Al–Cl bond cleavage in adsorbed AlCl on Cu(111), leaving Al* and Cl*
functional: rev-vdW-DF2
remark: this method missed its lab check
reaction barrier measured from the adsorbed reactant: 0.94 eV
E_TS relative to the gas-phase reactant: -1.19 eV

the reaction RuF4* → RuF3* + F* on Ru(0001)
functional: rev-vdW-DF2
remark: this method missed its lab check
reaction barrier measured from the adsorbed reactant: 0.17 eV

the reaction I2* → 2 I* on Si-terminated CoSi2(111)
functional: optB88-vdW//rev-vdW-DF2
remark: the same calculation in rev-vdW-DF2 missed its lab check; the path may rise further; only an estimate, as no saddle converged
reaction barrier measured from the adsorbed reactant: 0.00 eV
E_TS relative to the gas-phase reactant: -1.12 eV

decomposition of chemisorbed or physisorbed AlCl2 to surface-bound AlCl and Cl on Al/Ni-terminated NiAl(110)
functional: RPBE//rev-vdW-DF2
remark: the saddle has no imaginary mode on a rigid slab
reaction barrier measured from the adsorbed reactant: 0.54 eV

CH3OH* → CH3O* + H* on ethylbenzene-precovered Mo(110) (1.7 molecules/nm²), 1.75 nm² cell, PhEt: ethylbenzene
functional: r2SCAN+rVV10//rev-vdW-DF2
remark: the same calculation in rev-vdW-DF2 missed its lab check on clean surfaces' barriers; the search may have missed a lower arrangement of the layer
reaction barrier measured from the adsorbed reactant: 0.14 eV
E_a,rev (from separately adsorbed products): 1.86 eV

dissociation of adsorbed C2H2 into 2 adsorbed CH on Si-terminated PtSi(011) (lattice parameters b < a < c)
functional: rev-vdW-DF2
remark: this method missed its lab check; the surface itself rearranges
reaction barrier measured from the adsorbed reactant: 2.78 eV
E_TS relative to the gas-phase reactant: 0.49 eV

SiI3CH3(ads) → SiI2CH3(ads) + I(ads) on Si-terminated tetragonal MoSi2(112)
functional: rev-vdW-DF2
remark: this method missed its lab check
reaction barrier measured from the adsorbed reactant: 0.31 eV
E_TS relative to the gas-phase reactant: -0.47 eV

reaction chain-C6* → CCCC* + C2* on Si-terminated tetragonal WSi2(112), chain-C6: a chain of bare carbon atoms
functional: rev-vdW-DF2
remark: this method missed its lab check
reaction barrier measured from the adsorbed reactant: 2.35 eV

loss of one H atom from adsorbed CH3NCCH2 to the surface, forming CH3NCCH* and H*, on Al-terminated RuAl(100)
functional: RPBE//rev-vdW-DF2
reaction barrier measured from the adsorbed reactant: 1.66 eV
E_TS relative to the gas-phase reactant: 0.05 eV

decomposition of chemisorbed or physisorbed CH2CCHC to surface-bound CH2CCC and H on Co/Si-terminated CoSi(100)
functional: RPBE//rev-vdW-DF2
reaction barrier measured from the adsorbed reactant: 1.36 eV

CH3CH2CH3* dissociation to CH3CH2CH2* + H* at the (0001) surface of cobalt
functional: RPBE//rev-vdW-DF2
remark: the reactant is unbound in this method, so this means little
reaction barrier measured from the adsorbed reactant: 1.21 eV

dissociation of Ir(cyclo[CCHCHCHCH])* into Ir* and cyclo[CCHCHCHCH]* on the Al/Ir-terminated IrAl(110) surface
functional: r2SCAN+rVV10//rev-vdW-DF2
remark: the same calculation in rev-vdW-DF2 missed its lab check
reaction barrier measured from the adsorbed reactant: 1.52 eV

the reaction CH2CC* → CHCC* + H* on W(110)
functional: RPBE//rev-vdW-DF2
reaction barrier measured from the adsorbed reactant: 0.94 eV

decomposition of surface-bound SiHOC(CH3)(CHC(CH3)(O)) to adsorbed acetylacetonate and adsorbed SiH on iridium (111), acac: acetylacetonate
functional: r2SCAN+rVV10//rev-vdW-DF2
remark: the same calculation in rev-vdW-DF2 missed its lab check
reaction barrier measured from the adsorbed reactant: 0.68 eV

CH2CCH* → CH2* + CHC* step on the Si-terminated IrSi(011) surface, indexed with b < a < c
functional: r2SCAN+rVV10//rev-vdW-DF2
remark: the same calculation in rev-vdW-DF2 missed its lab check
reaction barrier measured from the adsorbed reactant: 1.69 eV

the reaction cyclo[CH(SiI2)CHCHCHCH]* → cyclo[CH(SiI)CHCHCHCH]* + I* on Si-terminated Mo3Si(110)
functional: rev-vdW-DF2
remark: this method missed its lab check
reaction barrier measured from the adsorbed reactant: 0.32 eV

decomposition of adsorbed Al(N(CH3)2)3F to adsorbed Al(N(CH3)2)2F and adsorbed N(CH3)2 on Al3Ta(110) with Al termination
functional: r2SCAN+rVV10//rev-vdW-DF2
remark: the same calculation in rev-vdW-DF2 missed its lab check; the barrier may be too low, as DFT didn't follow the whole path
reaction barrier measured from the adsorbed reactant: 0.28 eV

the reaction cyclo[CCHCHCHCH]* → cyclo[CCCHCHCH]* + H* on Si-terminated NbSi2(10-12)
functional: RPBE//rev-vdW-DF2
remark: the surface itself rearranges
reaction barrier measured from the adsorbed reactant: 1.09 eV

CH3CH(CH2)CH3 ligand transfer from adsorbed Ti(CH3CH(CH2)CH3)I3 to the Al-terminated γ-TiAl(110) surface to leave adsorbed TiI3
functional: optB88-vdW//rev-vdW-DF2
remark: the same calculation in rev-vdW-DF2 missed its lab check
reaction barrier measured from the adsorbed reactant: 0.34 eV

the reaction Rh(acac)(cod)* → Rh(acac)* + cod* on Rh(111) precovered with 10.2 Si per nm², 1.57 nm² cell, acac: acetylacetonate, cod: 1,5-cyclooctadiene
functional: optB88-vdW//rev-vdW-DF2
remark: the same calculation in rev-vdW-DF2 missed its lab check on clean surfaces' barriers; a bond is so stretched that an adsorbate may be little more than its pieces; an adsorbed state may be short-lived; the barrier may be far too high, as the path may not begin at the reactant's lowest pose; the surface itself rearranges; only an estimate, as no saddle converged
reaction barrier measured from the adsorbed reactant: 1.61 eV

reaction Ni(dmap)* → Ni(CH3N(CH3)CH2C(CH3)O)* + H* on Si-terminated NiSi2(111), dmap: 1-dimethylamino-2-propoxide
functional: rev-vdW-DF2
remark: this method missed its lab check; the barrier may be too low, as DFT didn't follow the whole path
reaction barrier measured from the adsorbed reactant: 1.47 eV

the reaction MoO(HCl)NCl* → MoONCl* + HCl* on Mo/N-terminated β-Mo2N(001)
functional: RPBE//rev-vdW-DF2
remark: a bond is so stretched that an adsorbate may be little more than its pieces
reaction barrier measured from the adsorbed reactant: 0.20 eV

the reaction Al(C2H5)2Cl* → Al(C2H5)2* + Cl* on Al-terminated Al3Ti(110)
functional: optB88-vdW//rev-vdW-DF2
remark: the same calculation in rev-vdW-DF2 missed its lab check; only an estimate, as no saddle converged
reaction barrier measured from the adsorbed reactant: 0.04 eV
E_TS relative to the gas-phase reactant: -1.25 eV

HCO* dissociation to CO* + H* at the (111) surface of nickel
functional: RPBE//rev-vdW-DF2
reaction barrier measured from the adsorbed reactant: 0.22 eV